Simulation summary

Ge1 Ru2 Ti1 [No. 225], +1.8% [110]/[001] shear strain
functional: r2SCAN meta-GGA
remark: without LO-TO splitting
ω_max(Γ): 255 cm⁻¹

Sc3Bi2 [R-3m]
functional: DFT (PBEsol)
remark: without LO-TO splitting
ω_max(Γ): 256 cm⁻¹

As2 Ca1 Cu2 [No. 164]
functional: MACE-MPA-0 (machine-learned potential)
remark: without LO-TO splitting
ω_max(Γ): 187 cm⁻¹

Sr2CuZn [R3m], +3.6% uniaxial strain along [11-20], other dimensions held
functional: DFT (PBEsol)
remark: without LO-TO splitting
ω_max(Γ): 166 cm⁻¹

LaYCo [Immm], -0.8% uniaxial strain along [100]
functional: PET-OMat-S (machine-learned potential)
remark: without LO-TO splitting
ω_max(Γ): 174 cm⁻¹

Mo2 W1 [No. 2]
functional: EAM (force field)
remark: without LO-TO splitting
ω_max(Γ): 278 cm⁻¹

Sr4SnTe5 [I4/mmm], +0.75% uniaxial strain along [001]
functional: DFT (PBEsol)
remark: without LO-TO splitting
ω_max(Γ): 136 cm⁻¹

Cs2 F5 Mo1 O1 [No. 107], (001) plane strained biaxially by -2.4%
functional: DFT (PBEsol)
remark: without LO-TO splitting
ω_max(Γ): 933 cm⁻¹